Q: What does r2SCAN give for hexagonal TiZrAsP in P-6m2, no. 187?
A: The abs. cross section per particle volume (small sphere in water, 400–700 nm) is 14 μm²/μm³ and the abs. cross section per particle volume (small sphere in water, 700–1350 nm) is 5.7 μm²/μm³.

Q: What does r2SCAN give for hexagonal Rh9Y3Si2Sb3 in P-62m, no. 189?
A: The abs. cross section per particle volume (small sphere in water, 400–700 nm) is 16 μm²/μm³ and the abs. cross section per particle volume (small sphere in water, 700–1350 nm) is 5.2 μm²/μm³.

Task: estimate the r2SCAN result for tetragonal InAuRhMg in P4mm, no. 99.
Answer: abs. cross section per particle volume (small sphere in water, 400–700 nm) 25 μm²/μm³ and abs. cross section per particle volume (small sphere in water, 700–1350 nm) 4.1 μm²/μm³

Task: estimate the r2SCAN result for hexagonal Cu3Pt2Y in P6/mmm, no. 191.
Answer: abs. cross section per particle volume (small sphere in water, 400–700 nm) 20 μm²/μm³ and abs. cross section per particle volume (small sphere in water, 700–1350 nm) 5.1 μm²/μm³

Task: estimate the r2SCAN result for W2C in P-31m.
Answer: abs. cross section per particle volume (small sphere in water, 400–700 nm) 12 μm²/μm³ and abs. cross section per particle volume (small sphere in water, 700–1350 nm) 5.1 μm²/μm³

Q: What does r2SCAN give for cubic Pd3Li4KF12 in Im-3, no. 204?
A: The abs. cross section per particle volume (small sphere in water, 400–700 nm) is 1.2 μm²/μm³ and the abs. cross section per particle volume (small sphere in water, 700–1350 nm) is 1.3 μm²/μm³.

Q: What does r2SCAN give for cubic AlY3N in Pm-3m, no. 221?
A: The abs. cross section per particle volume (small sphere in water, 400–700 nm) is 16 μm²/μm³ and the abs. cross section per particle volume (small sphere in water, 700–1350 nm) is 1.9 μm²/μm³.

Q: What does r2SCAN+rVV10 give for orthorhombic Y5Si2Sb2 in Cmce, no. 64?
A: The abs. cross section per particle volume (small sphere in water, 400–700 nm) is 15 μm²/μm³ and the abs. cross section per particle volume (small sphere in water, 700–1350 nm) is 5.7 μm²/μm³.

Task: estimate the r2SCAN result for orthorhombic Ga3PtNi4 in Pmma, no. 51.
Answer: abs. cross section per particle volume (small sphere in water, 400–700 nm) 21 μm²/μm³ and abs. cross section per particle volume (small sphere in water, 700–1350 nm) 4.7 μm²/μm³

Task: estimate the r2SCAN+rVV10 result for monoclinic Ag3TeSe2 in C2/m, no. 12.
Answer: abs. cross section per particle volume (small sphere in water, 400–700 nm) 12 μm²/μm³ and abs. cross section per particle volume (small sphere in water, 700–1350 nm) 10 μm²/μm³

Q: What does r2SCAN give for Sr2AuIn3 in Fmmm?
A: The abs. cross section per particle volume (small sphere in water, 400–700 nm) is 28 μm²/μm³ and the abs. cross section per particle volume (small sphere in water, 700–1350 nm) is 4.8 μm²/μm³.

Task: estimate the r2SCAN+rVV10 result for orthorhombic InY3Te2 in Immm, no. 71.
Answer: abs. cross section per particle volume (small sphere in water, 400–700 nm) 19 μm²/μm³ and abs. cross section per particle volume (small sphere in water, 700–1350 nm) 8.2 μm²/μm³